Computed values

Formula; Space group; System; Functional; Remark; Result
fluorosilicate glass (SiOF) with 7% F (modelled as Si36F8O68); -; reaction Si-F + H2S → Si-SH + HF of one molecule with one Si-F bond, at one 1.58 Å bond picked for a low transition state, with the attacked Si bonded to 1 F and 3 O, and the leaving F to 1 Si; r2SCAN+rVV10; "barely checked against measurements; the glass is a bond-switching model; probably about 0.2 eV too low, to judge by coupled cluster on molecules"; "transition-state energy (relative to the free gas and the empty glass) 1.52 eV; activation barrier (from the molecule's lowest state beside the bond) 2.01 eV"
CF2/Cu(110), clean surface; -; coverage 0.93 × 10¹⁴ cm⁻², molecular state; rev-vdW-DF2; the same calculation in r2SCAN+rVV10 missed its lab check; adsorption energy (negative if bound) -1.80 eV
cubic TiN; Fm-3m, No. 225; unsupported nanowire of diameter 1.84 nm with its axis along [110], made, 84 atoms per unit cell, composition Ti42N42, T = 300 K, transport along the wire axis; PBEsol on rescaled r2SCAN geometries; "not checked against measurements; the k-mesh may miscount a channel"; "ballistic conductance 14.1 G₀; ballistic conductance per cross-sectional area 0.416 ×10¹⁵ S/m²; ratio to the bulk's ballistic conductance per area 0.328; ratio to the bulk's conductivity (at the same constant relaxation time) 0.118; share of the ballistic conductance in the majority spin channel 53 %"
SiH(GeH3)(OH)-GeH3 + H2SO5 reaction in water (Si–Ge bond oxidation, cluster model of SiGe); -; stepwise oxidation mechanism, with 3 additional explicit waters, etchant as a preformed complex at 1 M; LC-ωPBE-D3(BJ)/SMD//B3LYP-D4; "this method missed its lab check; the change with temperature is unreliable; ωB97M-V's barriers for Ge and SiGe are far above those from measured etch rates"; "log10 of the Eyring rate per bond in s⁻¹ (80 °C, 1 mol/L of preassociated etchant) -4.8; log10 of the Eyring rate per bond in s⁻¹ (130 °C, 1 mol/L of preassociated etchant) -3.7"
reaction Ti(C6H6)* → Ti(cyclo[CCHCHCHCHCH])* + H* on Si/Ti-terminated C54-TiSi2(131) (axes a < b < c); -; -; harmonic transition-state theory on r2SCAN+rVV10//rev-vdW-DF2; the same calculation in rev-vdW-DF2 missed its lab check on barriers; "log10 of the forward rate constant in s⁻¹ (200 °C) 3.7; log10 of the forward rate constant in s⁻¹ (300 °C) 5.3; log10 of the forward rate constant in s⁻¹ (400 °C) 6.4; log10 of the backward rate constant in s⁻¹ (300 °C, per site at unit coverages) 7.6"
a-In–Ga–Zn–O with cation ratio In:Ga:Zn = 2:1:3; -; "Zn atom (bonded to 4 O; 1.91 Å from the defect) at an O vacancy (charge 0; the missing O was bonded to 2 In and 2 Zn; nearest metals Zn at 1.4 Å, In at 1.8 Å, Zn at 1.9 Å, In at 2.5 Å and In at 3.5 Å)"; LAK on r2SCAN geometries; "such values missed their lab check; a learned potential made the glass"; quadrupole coupling C_Q of ⁶⁷Zn -6.2 MHz
P-3m1 hexagonal La2O3 (01-11) film, free-standing, 6 cation layers; -; hkl for a 3.9 × 3.9 × 6.1 Å cell, 2×1 in-plane cell, +3 HF per face per 55 Å²; LDA on r2SCAN+rVV10 geometries; not checked against measurements; "surface energy (mean of both faces, relative to the crystal and free HF at 0 K) -1.04 J/m²; energy relative to the bulk hexagonal (P-3m1) phase and free HF at 0 K -295.2 meV per cation; energy change from the bare film (per HF taken up, negative if favorable) -2.154 eV"
a-SiOₓ with x = 1.75 and one extra Mg atom; -; net charge 0, mean of the cells; DD-PBE0 on r2SCAN geometries; "not checked against measurements; the glass is a bond-switching model; an electronic state is unsure"; barrier to migrate 10 Å from its lowest site 2.78 eV